Simulation summary

At the optB88-vdW level, GeNiSi (space group #216) shows a softest optical mode frequency at q = 0 (negative if unstable) of 205.8 cm⁻¹.

At the Stillinger-Weber (force field) level, Cd₂HgSe₄Zn (space group #8) (ε_biax = +0.8% in the (001) plane) shows a softest optical mode frequency at q = 0 (negative if unstable) of 61.10 cm⁻¹.

According to SevenNet-l3i5 (machine-learned potential), Cu₂S₃Si (space group #36) (ε_biax = -3% in the (001) plane) has a softest optical mode frequency at q = 0 (negative if unstable) of 71.61 cm⁻¹.

According to PBEsol, BrHSeTl₂ (space group #11) (+2.4% biaxial strain in (001), no Poisson relaxation) has a softest optical mode frequency at q = 0 (negative if unstable) of 17.26 cm⁻¹, a one-third of the trace of the high-frequency dielectric tensor of 7.200 and a direction-averaged n(0) of 2.683.

According to PET-OMat-S (machine-learned potential), CuZrSn (space group P63mc) has a softest optical mode frequency at q = 0 (negative if unstable) of 95.01 cm⁻¹.

According to SevenNet-0 (machine-learned potential), Cr₂Ti₃ (space group #166) (remark: doubtful: it relaxed to a cell whose proportions differ from the given one's by over 8%) has a softest optical mode frequency at q = 0 (negative if unstable) of 113.7 cm⁻¹.

At the r2SCAN+D3(BJ)-ATM level, KAlO₂ (potassium aluminate) (space group #194) shows a softest optical mode frequency at q = 0 (negative if unstable) of 97.91 cm⁻¹, a one-third of the trace of the high-frequency dielectric tensor of 3.065, a direction-averaged n(0) of 1.751 and a signed birefringence (n_ε − n_ω) of 0.016. In the lab, KAlO2 (cubic, Fd-3m) shows a refractive index of 1.603 (single crystal, at 589 nm).

At the r2SCAN level, Ba₂AlNbO₆ (barium aluminum niobate) (space group #225) shows a softest optical mode frequency at q = 0 (negative if unstable) of 139.5 cm⁻¹, a one-third of the trace of the high-frequency dielectric tensor of 4.530, a direction-averaged n(0) of 2.128 and a signed birefringence (n_ε − n_ω) of 0.000.

According to PBEsol, CdSb₂Sr₂ (space group #36) has a softest optical mode frequency at q = 0 (negative if unstable) of 50.98 cm⁻¹.

According to MACE-MPA-0 (machine-learned potential), CrB-type CoY (space group #63) has a softest optical mode frequency at q = 0 (negative if unstable) of 104.1 cm⁻¹.

According to PET-OMat-S (machine-learned potential), WTiSiGe3 (space group Amm2) has a softest optical mode frequency at q = 0 (negative if unstable) of 120.2 cm⁻¹.

At the PBEsol level, Al₃BaZn (space group #119) shows a softest optical mode frequency at q = 0 (negative if unstable) of 78.18 cm⁻¹, an ab-plane electron-phonon resistivity at 300 K of 19.49 μΩ-cm, a phonon-induced electrical resistivity in the c direction at 300 K of 29.35 μΩ-cm, an electron-phonon coupling constant λ of 0.402 and an electron mean free path (EMFP) at 300 K of 8.450 nm.